methylated amorphous SiO2 (a model of SiOCH), with 2.8 Si-CH3 and 1.4 OH per nm², trihydrido(trimethylamine)aluminium adsorbed, 1.45 nm² cell, gas at 10 Pa by transition-state theory on optB88-vdW//r²SCAN+rVV10 (remark: not checked against measurements; one patch of a glass that a learned potential made; the slab may have a lower form) → log10 of the equilibrium fractional coverage by the intact molecule, ignoring reactions (250 °C) -4.1
amorphous Si3N4 with 4.3×10¹⁴ cm⁻² NH2 and 4.3×10¹⁴ cm⁻² NH, WF6 adsorbed on a full inhibitor layer of acetylacetone (enol) (bound by Hacac + NH2* → C5H7O2* + NH3; 3.4 per nm²), 1.16 nm² supercell, gas pressure 10 Pa by transition-state theory on rev-vdW-DF2//r²SCAN+rVV10 (remark: not checked against measurements; its electronic state is in doubt; one patch of a glass that a learned potential made; the slab has a lower form; with estimated vibrations) → log10 of the equilibrium fractional coverage by the intact molecule, ignoring reactions (400 °C) -10.3
pristine W(110), MoCl5 adsorbed on a full inhibitor layer of 2,2,6,6-tetramethyl-3,5-heptanedione (enol) (bound by Hthd → C11H19O2* + ½ H2; 1.3 per nm²), 1.48 nm² supercell, gas pressure 10 Pa by transition-state theory on optB88-vdW//r²SCAN+rVV10 (remark: not checked against measurements; with estimated vibrations) → log10 of the equilibrium fractional coverage by the intact molecule, ignoring reactions (400 °C) 0.0
pristine Ru(0001), H2 adsorbed on a full inhibitor layer of aniline (bound by aniline → C6H6N* + ½ H2; 1.9 per nm²), 1.57 nm² supercell, gas pressure 10 Pa by transition-state theory on optB88-vdW//r²SCAN+rVV10 (remark: r2SCAN+rVV10 missed its lab check on layers' densities and losses) → log10 of the equilibrium fractional coverage by the intact molecule, ignoring reactions (250 °C) -7.6